| Formula | Space group | Theory | net spin moment [μ_B/atom] |
|---|---|---|---|
| Y5AsS4 | Immm | r2SCAN | 0.00 |